First-principles data

According to r2SCAN, Sc on Ga's site next to Zn on Ga's site in wurtzite GaN (P63mc) (charge -1) (remark: such values missed their lab check) has an initial-state N 1s core-level binding energy shift relative to the pristine crystal for an atom 1.2 Å from the defect center of -1.24 eV, an initial-state N 1s core-level binding energy shift relative to the pristine crystal for an atom 2.2 Å from the defect center of -0.88 eV, an initial-state EB(defective) − EB(pristine) for N 1s, averaged over 2 atoms 2.6 Å from the defect center of -0.84 eV, an initial-state EB(defective) − EB(pristine) for N 1s, averaged over 2 atoms 3.2 Å from the defect center of -0.77 eV and an initial-state N 1s core-level binding energy shift relative to the pristine crystal for an atom 3.5 Å from the defect center of -0.85 eV. According to r2SCAN, a defect pair of a beryllium-for-boron substitution and the nitrogen vacancy (Be_B–V_N) in h-BN (at the experimental lattice parameters, charge state +2) (remark: such values missed their lab check) has an initial-state N 1s core-level binding energy shift relative to the pristine crystal for an atom 3.2 Å from the defect center of 2.36 eV and an initial-state N 1s core-level binding energy shift relative to the pristine crystal for an atom 3.3 Å from the defect center of 2.76 eV.